At the N12 level, NaH6PO6 in No. 19 shows a mean electronic dielectric constant ε∞ of 2.150 and a directionally averaged long-wavelength refractive index of 1.466. Measurements on NaH6PO6 (P212121) find a refractive index of 1.4629 (single value).
According to GGA-PBEsol, CdPb2SnS4 in C2/m (remark: doubtful) has a mean electronic dielectric constant ε∞ of 18.28 and a directionally averaged long-wavelength refractive index of 4.275.
At the GGA-PBEsol level, CuBiO2 in No. 194 (remark: doubtful) shows a mean electronic dielectric constant ε∞ of 6.900 and a directionally averaged long-wavelength refractive index of 2.627.
At the EV93 level, Ba2CaSb2 in No. 164 (remark: doubtful) shows a mean electronic dielectric constant ε∞ of 9.838 and a directionally averaged long-wavelength refractive index of 3.137.
At the GGA-PBEsol level, GaAl4Sb5 in No. 119 (remark: doubtful) shows a mean electronic dielectric constant ε∞ of 13.27 and a directionally averaged long-wavelength refractive index of 3.643.
At the GGA-PBEsol level, GaSeTe in P1 (remark: doubtful) shows a mean electronic dielectric constant ε∞ of 17.59 and a directionally averaged long-wavelength refractive index of 4.194.
According to GGA-PBEsol, KSbTe2 in No. 160 (remark: doubtful) has a mean electronic dielectric constant ε∞ of 13.71 and a directionally averaged long-wavelength refractive index of 3.703.
According to GGA-PBEsol, Cd4SSe2Te in No. 121 (remark: doubtful) has a mean electronic dielectric constant ε∞ of 8.292 and a directionally averaged long-wavelength refractive index of 2.880.
At the GGA-PBEsol level, BeCd3SeTe3 in No. 38 (remark: doubtful) shows a mean electronic dielectric constant ε∞ of 8.414 and a directionally averaged long-wavelength refractive index of 2.901.
According to r²SCAN, C2H7N3Se2 in P-1 (remark: doubtful) has a mean electronic dielectric constant ε∞ of 4.716 and a directionally averaged long-wavelength refractive index of 2.172.
According to GGA-PBEsol, KLiTlSb in No. 160 (remark: doubtful) has a mean electronic dielectric constant ε∞ of 11.80 and a directionally averaged long-wavelength refractive index of 3.435.
According to r²SCAN, HgZn3S4 in No. 156 (under biaxial strain of +2% in the (0001) plane, other dimensions fixed) (remark: doubtful) has a mean electronic dielectric constant ε∞ of 6.155 and a directionally averaged long-wavelength refractive index of 2.481.